Relaxed structures from a DFT study of an N vacancy near the interface of Si3N4 on GaN(1-100)

They can include metastable forms and reference structures, such as a clean host or a free molecule. Learned potentials proposed many of the starting structures, and made any amorphous part.

A periodic cell (Ga160H36N299Si100, net moment 1 μB), relaxed in HSE06:
595
Lattice="12.7344 10.3688 0 -12.7344 10.3688 0 -0.7444 -0.0573 24.4299" pbc="T T T"
H -5.02 9.902 0.009
Ga -1.801 2.43 0.525
N 4.576 4.462 0.517
Ga -8.057 12.771 0.455
Ga 4.683 12.781 0.451
Ga -4.959 12.924 0.495
Ga 7.78 12.95 0.451
N 4.556 14.832 0.532
N -11.317 9.607 0.622
N 1.418 9.608 0.612
Ga -1.798 12.797 0.558
Ga 1.458 2.521 0.662
N -5.048 4.595 0.703
N 1.289 4.569 0.705
N -1.895 9.672 0.716
N 10.839 9.678 0.683
Ga 1.451 12.891 0.656
N -5.032 14.949 0.672
N 1.301 14.94 0.684
N -1.913 4.452 0.753
N 4.725 9.676 0.847
N -1.894 14.817 0.765
Ga -8.187 7.737 0.944
Ga -1.903 7.713 0.939
Ga 1.272 7.684 0.911
Ga 4.556 7.738 0.918
Ga 7.719 7.682 0.934
N -8.013 9.675 0.87
Ga -1.904 18.079 0.92
Ga 1.278 18.053 0.911
Ga -5.024 7.702 0.97
N -4.97 9.642 0.992
N 7.764 9.627 0.965
Ga -0.198 10.331 1.528
Ga 12.532 10.328 1.519
N 9.333 12.305 1.54
N -0.2 1.914 1.556
Ga 2.956 5.128 1.571
Ga -9.714 10.333 1.643
Ga 3.026 10.329 1.631
N -9.647 12.295 1.602
N -6.498 12.341 1.598
N -3.4 12.305 1.577
N -0.192 12.284 1.578
N 3.085 12.289 1.585
N 6.251 12.346 1.58
Ga 2.952 15.497 1.578
Ga -3.462 5.127 1.743
Ga -0.297 5.138 1.7
Ga 6.12 5.114 1.672
N 2.914 7.079 1.74
Ga 9.347 10.364 1.726
Ga -3.454 15.491 1.734
Ga -0.283 15.506 1.693
Ga 6.101 15.487 1.69
N 6.107 7.05 1.823
N -6.634 7.053 1.846
Ga -6.523 10.405 1.803
Ga -3.384 10.367 1.754
Ga 6.218 10.406 1.78
N 2.908 17.447 1.761
N -0.323 17.465 1.843
N -3.456 7.064 1.885
N -0.32 7.095 1.855
N -3.456 17.43 1.872
Ga -0.217 2.534 3.436
Ga 3.019 2.554 3.448
N 2.972 4.51 3.436
N -0.208 9.712 3.43
Ga -0.212 12.905 3.447
Ga 3.019 12.919 3.438
Ga 9.336 12.914 3.443
N 2.969 14.874 3.441
N -0.212 20.082 3.422
N -0.244 4.486 3.517
N -9.762 9.695 3.478
N 2.974 9.692 3.468
N 9.353 9.706 3.546
Ga -6.559 12.931 3.465
Ga -3.397 12.917 3.462
Ga 6.18 12.929 3.454
N -6.602 14.872 3.502
N -3.43 14.858 3.548
N -0.239 14.858 3.515
N 6.127 14.869 3.513
N -3.43 4.486 3.551
Ga -6.607 7.742 3.628
Ga 2.939 7.728 3.562
Ga 6.132 7.741 3.607
Ga 9.308 7.742 3.64
Ga -0.257 7.754 3.625
N -6.571 9.704 3.597
N -3.381 9.704 3.568
N 6.165 9.705 3.577
Ga -0.259 18.122 3.615
Ga 2.935 18.099 3.574
Ga -3.424 7.742 3.655
N -1.801 1.92 4.393
N 1.396 1.928 4.37
Ga 1.372 5.135 4.403
Ga 4.539 5.149 4.424
Ga -11.363 10.343 4.382
Ga -8.186 10.343 4.447
Ga -1.772 10.341 4.431
Ga 1.377 10.342 4.383
Ga 4.552 10.341 4.435
Ga 10.958 10.34 4.42
N -8.149 12.295 4.417
N -4.979 12.295 4.422
N -1.797 12.29 4.404
N 1.403 12.295 4.373
N 4.589 12.292 4.406
N 7.759 12.294 4.412
Ga 1.372 15.504 4.406
Ga 4.534 15.515 4.431
Ga -5.019 5.145 4.465
Ga -1.826 5.134 4.465
N -8.214 7.101 4.499
N -5.023 7.096 4.535
N -1.832 7.09 4.539
N 1.356 7.093 4.48
N 4.525 7.103 4.486
N 7.71 7.098 4.524
Ga -4.975 10.346 4.48
Ga 7.76 10.345 4.465
Ga -5.018 15.516 4.461
Ga -1.824 15.506 4.459
N -1.835 17.462 4.53
N 1.349 17.463 4.482
Ga 1.386 2.556 6.236
N -11.36 9.699 6.23
N 1.378 9.697 6.23
Ga 1.39 12.924 6.237
Ga -1.8 2.549 6.258
N -5.01 4.508 6.296
N -1.821 4.499 6.3
N 1.383 4.509 6.254
N 4.554 4.52 6.268
Ga -8.194 7.748 6.321
Ga -5.012 7.743 6.348
Ga -1.826 7.734 6.349
Ga 1.367 7.737 6.303
Ga 4.542 7.748 6.313
Ga 7.72 7.745 6.338
N -8.19 9.705 6.274
N -4.982 9.699 6.293
N -1.78 9.693 6.27
N 4.546 9.705 6.265
N 7.752 9.7 6.282
N 10.951 9.695 6.261
Ga -8.163 12.936 6.265
Ga -4.986 12.931 6.276
Ga -1.798 12.919 6.264
Ga 4.573 12.933 6.258
Ga 7.751 12.929 6.269
N -5.011 14.88 6.292
N -1.821 14.87 6.295
N 1.383 14.877 6.256
N 4.554 14.885 6.272
Ga -1.828 18.104 6.341
Ga 1.363 18.107 6.303
N -0.197 1.916 7.189
Ga -3.42 5.136 7.229
Ga -0.212 5.131 7.197
Ga 2.967 5.152 7.203
N -6.608 7.11 7.248
N -0.22 7.088 7.223
N 2.953 7.106 7.222
N 6.126 7.112 7.243
Ga -9.785 10.345 7.178
Ga -3.379 10.334 7.178
Ga -0.191 10.329 7.191
Ga 2.953 10.343 7.176
Ga 9.353 10.334 7.171
Ga -6.586 10.351 7.169
Ga 6.149 10.351 7.163
N -9.762 12.301 7.188
N -6.58 12.307 7.213
N -3.388 12.289 7.198
N -0.194 12.284 7.19
N 2.977 12.299 7.185
N 6.157 12.306 7.208
N 9.346 12.288 7.195
Ga -6.597 15.526 7.221
Ga -3.421 15.508 7.223
Ga -0.213 15.501 7.193
Ga 2.967 15.52 7.204
Ga 6.138 15.524 7.224
N -3.428 17.462 7.244
N -0.225 17.458 7.218
N 2.95 17.475 7.223
Ga -0.195 20.699 7.187
N -3.425 7.09 7.251
N -0.205 4.486 9.035
Ga -0.237 7.722 9.047
Ga -9.779 7.754 9.045
Ga 2.956 7.753 9.047
N -9.772 9.711 9.011
N -6.581 9.723 8.98
N -3.386 9.678 8.988
N -0.178 9.679 9.028
N 2.963 9.709 9.01
N 6.153 9.724 8.975
N 9.347 9.68 8.983
Ga -0.188 12.902 9.05
Ga 2.985 12.949 9.032
Ga -9.751 12.952 9.036
N -0.206 14.854 9.03
N 2.988 14.899 9.05
Ga -0.24 18.093 9.041
N -0.18 20.051 9.024
Ga -0.188 2.534 9.051
Ga -3.385 2.55 9.051
N -3.436 4.499 9.068
N 2.987 4.532 9.052
Ga -3.445 7.723 9.082
Ga -6.6 7.767 9.078
Ga 6.133 7.768 9.075
Ga -3.387 12.92 9.051
Ga -6.571 12.96 9.069
Ga 6.165 12.958 9.065
N -6.588 14.904 9.061
N -3.439 14.869 9.063
N 6.148 14.902 9.063
Ga -3.448 18.094 9.075
N -1.838 7.047 9.945
Ga -4.975 10.35 9.875
Ga -1.796 10.288 9.911
Ga 10.938 10.29 9.909
Ga -8.166 10.401 9.871
Ga 4.569 10.399 9.872
Ga 7.758 10.351 9.871
Ga -1.821 15.464 9.943
N -1.841 17.418 9.936
N 1.354 17.463 9.944
N -1.782 1.877 9.972
N 1.421 1.91 9.996
Ga -1.818 5.093 9.952
Ga 1.382 5.131 9.965
Ga -5.022 5.153 10.045
Ga 4.579 5.175 10.016
N -8.199 7.127 9.983
N -5.038 7.105 10.04
N 1.356 7.092 9.952
N 4.536 7.128 9.987
N 7.695 7.108 10.038
Ga -11.335 10.324 9.992
Ga 1.401 10.32 9.993
N -1.783 12.244 9.969
N -4.971 12.314 9.998
N 1.422 12.275 9.991
N 7.764 12.314 9.996
N -8.179 12.361 10.011
N 4.557 12.359 10.008
Ga -5.023 15.525 10.041
Ga 1.383 15.501 9.956
Ga 4.579 15.543 10.015
N -4.97 9.685 11.641
N 7.763 9.688 11.638
N -8.115 9.781 11.642
N 4.618 9.78 11.645
N -1.784 9.587 11.692
N 10.951 9.592 11.69
N -1.829 14.772 11.746
Ga 1.303 18.108 11.748
Ga -1.753 2.461 11.831
Ga 1.466 2.527 11.842
N -1.826 4.403 11.758
N 1.413 4.471 11.79
Ga -1.896 7.644 11.768
Ga 1.303 7.734 11.758
Ga -8.243 7.825 11.784
Ga 4.489 7.824 11.789
Ga -1.757 12.829 11.825
Ga 1.463 12.893 11.834
N 1.413 14.838 11.777
Ga -1.897 18.019 11.758
N -5.07 4.549 11.909
N 4.615 4.62 11.884
Ga -5.077 7.762 11.897
Ga 7.656 7.767 11.895
N -11.296 9.697 11.853
N 1.438 9.691 11.856
Ga -8.164 13.042 11.876
Ga -4.933 12.967 11.859
Ga 4.57 13.04 11.872
Ga 7.803 12.966 11.859
N -5.073 14.92 11.904
N 4.614 14.987 11.882
Ga -6.504 10.416 12.543
Ga 6.229 10.416 12.545
N -0.294 6.965 12.643
Ga -3.371 10.149 12.624
Ga 9.364 10.152 12.62
N -6.556 12.337 12.648
N 6.178 12.338 12.646
N -0.295 17.337 12.624
Ga -0.229 4.966 12.714
N 2.859 7.102 12.716
Ga -0.225 10.246 12.747
Ga -12.957 10.253 12.749
N -0.094 12.218 12.745
Ga -0.229 15.338 12.691
N 2.861 17.47 12.699
N -0.088 1.859 12.76
Ga -3.397 4.963 12.791
Ga 2.951 5.168 12.769
N -3.461 6.946 12.77
Ga -9.59 10.337 12.767
Ga 3.14 10.334 12.768
N -3.35 12.11 12.788
N 9.389 12.112 12.792
Ga -3.397 15.335 12.779
Ga 2.948 15.535 12.761
N -3.459 17.318 12.763
N -6.728 7.371 12.934
N 6.006 7.376 12.939
Ga -6.61 5.301 13.043
Ga 6.127 5.306 13.044
N -9.692 12.301 12.989
N 3.038 12.299 12.979
H -6.563 12.512 13.653
H 6.17 12.514 13.65
N -8.879 9.164 14.132
N 3.848 9.167 14.142
H -0.763 9.88 14.14
H -0.768 20.252 14.138
Si -10.052 7.983 14.221
Si 2.676 7.984 14.241
N -3.764 9.205 14.212
N 8.961 9.208 14.203
Si -0.292 7.427 14.309
N -0.285 14.417 14.327
Si -0.288 17.808 14.287
N -3.424 3.891 14.375
N -0.296 4.058 14.36
N 3.188 4.353 14.421
Si -3.454 7.547 14.447
Si -7.268 8.552 14.351
Si 5.461 8.56 14.357
N -6.355 9.97 14.368
N 6.375 9.978 14.373
Si -0.099 12.755 14.448
N -3.426 14.263 14.36
N 3.173 14.718 14.413
Si -3.45 17.923 14.438
Si -3.143 2.201 14.512
Si -0.094 2.397 14.467
Si -3.152 12.573 14.506
N 1.063 8.458 14.624
Si 2.912 13.034 14.649
N 1.073 18.834 14.601
Si -9.81 13.041 14.661
N -1.843 17.904 14.947
N -1.85 7.511 14.966
N -6.705 15.379 14.995
N 6.02 15.369 14.993
N -1.557 1.788 15.125
N -1.565 12.16 15.114
Si -4.853 10.049 15.187
Si 7.882 10.053 15.186
N 1.412 2.165 15.407
N 0.29 6.305 15.445
N 1.403 12.506 15.386
N 0.298 16.679 15.408
Si 4.491 4.432 15.534
N -4.311 6.327 15.495
Si 4.477 14.798 15.528
N -4.305 16.706 15.489
H -1.551 0.87 15.55
H -1.56 11.247 15.55
N -4.155 11.612 15.624
N 8.593 11.609 15.628
N 2.877 7.166 15.713
N 2.884 17.527 15.687
N -7.15 7.58 15.754
N 5.58 7.588 15.761
N -8.451 13.037 15.826
N 4.263 13.032 15.817
Si -3.54 15.071 15.84
Si -0.33 15.204 15.817
Si -3.549 4.692 15.859
Si -0.355 4.836 15.861
H -1.794 7.277 15.949
H -1.782 17.703 15.937
Si -5.975 6.306 16.038
Si 6.766 6.319 16.037
Si 1.273 7.471 16.113
Si 1.283 17.836 16.085
H -5.393 13.919 16.419
N -1.953 4.862 16.521
N 7.701 9.062 16.549
H 7.331 13.898 16.453
N -1.931 15.261 16.47
N -5.041 9.063 16.553
Si -8.533 7.129 16.692
Si 4.204 7.127 16.704
H -6.01 8.793 16.677
H 6.729 8.805 16.683
N -4.48 3.572 16.882
N -10.489 10.508 16.908
N 2.209 10.494 16.934
N -4.475 13.95 16.859
N 4.283 5.383 16.993
H 1.657 15.201 17.002
N 4.266 15.752 16.985
H 1.583 4.884 17.127
Si 1.599 12.145 17.139
Si 1.633 1.782 17.152
N 0.647 4.512 17.245
N 0.718 14.853 17.156
Si -4.102 12.274 17.287
Si 8.656 12.268 17.296
Si -8.292 12.628 17.494
Si 4.403 12.623 17.483
N 0.772 8.053 17.586
H -2.833 9.791 17.604
H 9.907 9.818 17.596
N 0.801 18.424 17.555
N -6.13 6.259 17.902
N 6.609 6.28 17.907
Si -11.68 9.75 17.856
Si 1.018 9.748 17.888
N -0.674 20.352 17.937
Si -4.211 9.481 17.96
Si 8.529 9.501 17.953
N -0.706 9.985 17.969
N -7.942 10.986 18.044
N 4.763 10.984 18.041
Si -1.869 5.351 18.13
N -8.883 8.119 18.075
N 3.836 8.112 18.092
Si -9.293 9.862 18.108
Si 3.418 9.853 18.12
N 2.828 12.9 18.148
Si -1.85 15.8 18.058
N -2.635 12.52 18.244
N -9.87 12.911 18.155
N 0.251 2.017 18.288
N -2.629 2.131 18.283
Si 5.387 5.093 18.26
N -1.841 7.047 18.307
N -4.998 11.055 18.318
N 7.729 11.064 18.299
N 0.22 12.408 18.266
N -7.081 13.671 18.258
N 5.599 13.667 18.255
Si 5.362 15.466 18.257
N -1.836 17.485 18.259
Si -0.687 8.243 18.471
Si -0.642 18.63 18.454
Si -1.226 1.068 18.714
Si 0.379 3.714 18.738
Si -1.252 11.46 18.724
Si 0.421 14.127 18.674
H 2.341 6.187 18.818
H 2.334 16.601 18.82
N -3.368 15.564 18.9
N -3.397 5.138 18.98
N -4.282 8.082 18.965
N 8.464 8.115 18.972
Si -6.528 10.642 19.045
Si 6.201 10.666 19.023
N -1.092 14.7 19.146
N -1.153 4.235 19.25
N -10.636 9.862 19.243
Si -5.881 7.508 19.279
Si 6.869 7.534 19.263
N 2.076 9.844 19.275
Si -2.678 13.959 19.326
Si -2.768 3.529 19.419
Si -3.205 6.846 19.395
Si 3.404 6.998 19.403
N -6.7 9.001 19.405
N 6.042 9.025 19.385
Si -3.183 17.25 19.367
Si 3.416 17.385 19.402
N 4.744 5.841 19.715
N 4.748 16.225 19.711
Si 2.789 2.899 19.873
N 1.587 4.182 19.925
H -5.248 4.339 19.892
Si -6.85 13.121 19.929
Si 5.764 13.142 19.923
Si 2.725 13.285 19.862
N 1.599 14.624 19.879
H -5.039 14.657 20.023
N -0.21 8.408 20.087
H 5.362 8.95 20.135
N -0.142 18.75 20.067
H -7.385 8.932 20.152
N 11.037 10.822 20.357
N -1.767 10.904 20.373
Si -11.249 8.94 20.521
Si 1.43 8.889 20.525
N -6.733 11.508 20.541
N 6.002 11.547 20.513
N -8.359 13.626 20.5
N 4.279 13.635 20.525
N -5.498 13.937 20.572
N 6.94 14.205 20.593
N -9.921 7.833 20.812
N 2.766 7.789 20.81
H 2.094 11.245 20.792
N -3.288 2.834 20.935
N 1.927 12.227 20.913
H -0.76 13.721 20.892
H -0.673 3.364 20.971
N -2.776 6.891 21.016
N -5.858 7.223 21.007
N 6.871 7.232 20.982
N -10.578 12.212 21.038
N -2.755 17.257 20.99
Si 4.707 4.798 21.106
Si 4.758 15.175 21.118
H -2.071 6.183 21.228
Si -0.913 9.579 21.169
H -2.056 16.543 21.202
Si -0.868 19.873 21.163
H -5.738 6.264 21.292
H 6.804 6.273 21.278
Si 1.737 15.372 21.449
N -0.637 2.519 21.528
Si 1.72 4.973 21.484
H -9.893 11.602 21.464
Si -2.122 1.703 21.55
Si -2.339 12.185 21.568
N -0.821 12.99 21.595
N -12.05 9.789 21.806
N 0.669 9.806 21.792
N 3.318 5.17 21.913
Si 8.012 13.597 21.878
N 3.336 15.602 21.891
Si -4.592 13.362 21.978
Si 0.823 12.7 22.124
Si 0.948 2.315 22.152
Si -6.879 11.338 22.326
Si 5.872 11.373 22.301
N 1.145 6.384 22.381
Si -2.966 7.835 22.393
Si 6.93 8.251 22.435
N 1.158 16.763 22.366
Si -2.967 18.179 22.378
H -1.187 3.901 22.479
Si 2.597 7.449 22.515
Si -5.81 8.254 22.455
N -1.78 9.076 22.531
H -1.171 14.316 22.453
Si 2.62 17.804 22.503
N -1.769 19.411 22.522
N 8.503 9.019 22.638
N 1.172 14.284 22.605
N -7.137 15.21 22.622
N 1.172 3.914 22.669
N -4.238 9.031 22.667
N -7.024 9.556 22.688
N 5.729 9.575 22.668
N 5.567 15.212 22.687
N -4.23 14.859 22.847
N -4.299 4.595 22.861
N -1.301 4.842 22.866
N 7.108 12.466 22.907
N -1.278 15.258 22.874
N -5.655 12.383 22.999
N -10.071 9.16 23.118
N 2.657 9.177 23.103
N 10.132 11.677 23.189
N -8.344 11.595 23.31
N 4.429 11.614 23.316
N -2.587 11.68 23.269
Si 0.306 5.192 23.445
Si 4.099 5.288 23.428
Si -2.913 10.019 23.418
Si 9.826 10.007 23.377
Si -11.533 10.073 23.386
Si 1.186 10.094 23.374
Si 0.33 15.567 23.42
Si 4.068 15.662 23.441
Si -5.753 5.321 23.527
Si -8.575 9.893 23.546
Si 4.166 9.916 23.522
N 0.93 11.766 23.539
Si -5.704 15.642 23.473
N 1.011 1.383 23.564
Si -2.799 5.156 23.584
N 6.905 6.981 23.616
Si -2.775 15.507 23.592
N -2.848 6.82 23.735
N -8.99 6.925 23.69
N 3.759 6.924 23.657
N -5.847 7.016 23.655
N -2.892 17.17 23.727
H -0.024 6.799 24.097
H 0.013 17.196 24.08
H 6.96 9.834 24.413
